Simulation summary

[HISS] sphalerite (ZnS), missing S atom, net spin 0 μB at charge +2 and 1 μB at charge +1 (remark: one charge is never the lowest (negative U); such barriers missed their lab check, and real ones can be far lower): classical electron-capture energy barrier from the crossing of the configuration-coordinate curves, initial charge +2 = 0.15 eV, Marcus barrier for electron capture in charge state +2 = 0.06 eV, ΔEb for hole capture, q = +1 (classical, from potential energy curves along the configuration coordinate) = 0.39 eV, Marcus barrier for valence-band hole capture by the +1 charge state = 0.51 eV
[transition-state theory on HSE06-D3(BJ)//r²SCAN+rVV10] a-Si3N4 (4.3 F nm⁻², 4.3 NH nm⁻²), etch step (*N)3SiF + Cl(g) → (*N)2SiClF + *N• (Cl• breaking the Si-N back bond, from the Si side), at a site with one Si that starts bonded to F at 1.58, N at 1.73, N at 1.77 and N at 1.80 Å, whose 1.80 Å bond breaks, 1.16 nm² cell (remark: this method missed its lab check on barriers; a barrierless path may exist; a lower path may exist; for an etchant aimed at that atom, though a free one may go elsewhere; its edge-sharing tetrahedra may be unusually reactive; one patch of a glass that a learned potential made; one site of one small amorphous model; semilocal DFT tends to lower or remove radicals' barriers; the surface is metastable, as it has a lower form; without the halogen atom's spin-orbit coupling): log10 of the forward rate per vacant site (s⁻¹) from the gas at a reactant partial pressure of 1 Torr and 25 °C = 0.7, log10 of the forward rate per vacant site (s⁻¹) from the gas at a reactant partial pressure of 1 Torr and 250 °C = 2.3, log10 of the forward rate per vacant site (s⁻¹) from the gas at a reactant partial pressure of 1 Torr and 600 °C = 3.3
[HSE06] interstitial H near the interface of GeO2 on Ge(001), 0.1 Å into the Ge from interface 2, bonded to 1 O at charge +1, bonded to 1 O at charge -1 (remark: one site in one model): integrated spin density in charge state +1 = 0.00 Bohr magnetons, minimum bond length at the H atom (H–O bond), charge state +1 = 0.969 Å, intrinsic atomic orbital (IAO) partial charge of H in charge state +1 = 0.43 e
[DD-PBE0 on r²SCAN geometries] an extra Co atom in amorphous silicon oxycarbide with 9% C and no H, charge 0, mean over cells (remark: not checked against measurements; the glass is a bond-switching model; an electronic state is unsure): barrier for 10 Å migration out of its deepest site = 2.72 eV